Task: estimate the r2SCAN+rVV10 result for the etch step (*Ge)SiI3 + I(g) → *Ge• + SiI4(g) (I• breaking the last Si-Ge back bond, from the Si side) on Ge(111) covered by 1 ML H (one per top Ge atom) (1.25 nm² supercell) (remark: without the halogen atom's spin-orbit coupling).
Answer: ZPE correction to the transition-state energy (vs. separated reactants) -0.01 eV and zero-point energy contribution to the adsorption energy prior to reaction 0.01 eV

Task: estimate the r2SCAN+rVV10 result for the reaction Si-N + HBr → Si-Br + H-N of one molecule with one Si-N bond in Si<sub>40</sub>O<sub>40</sub>N<sub>18</sub>C<sub>10</sub>H<sub>14</sub> model of amorphous SiOCN with 11 at.% hydrogen (for cleavage of one typical 1.78 Å bond between the Si under attack (bound to 1 O, 2 N, 1 C) and the departing N (bound to 3 Si, at 109° and 126° to that bond)) (remark: the glass is a bond-switching model; the attacked bond doesn't fully break).
Answer: ZPE correction to the TS energy (relative to the gas-phase molecule and the empty glass) -0.01 eV and ΔE<sub>ZPE</sub> for the reaction (starting from the free gas and the empty glass) 0.16 eV

Task: estimate the r2SCAN+rVV10 result for the reaction Al-O + CH3OH → Al-OCH3 + H-O of one molecule with one Al-O bond in LaAlO<sub>3</sub> (amorphous) (at one 1.78 Å bond picked for a low transition state and for a low product, with the attacked Al bonded to 4 O, and the leaving O to 3 Al and 1 La at angles of 91°, 92° and 175° to the bond) (remark: a learned potential made the glass; other bonds change too; the attacked bond doesn't fully break).
Answer: ZPE correction to the TS energy (relative to the gas-phase molecule and the empty glass) 0.05 eV and ΔE<sub>ZPE</sub> for the reaction (starting from the free gas and the empty glass) 0.12 eV

Q: What does r2SCAN+rVV10 give for the etch step Cl(g) → Cl (on its neighbour Si), with none of the surface's bonds parted (the first reaction of Cl• near the Si-Si back bond of (*Si)2(*SiCl)SiCl; doped with As; As in place of a subsurface Si, two bonds from the site) on Si(100) 2×1 with both atoms of every dimer bearing one Cl (1.18 nm² supercell) (remark: the etchant has already bound at the start; the saddle may be that of another motion; without the halogen atom's spin-orbit coupling)?
A: The ZPE correction to the transition-state energy (vs. separated reactants) is 0.01 eV.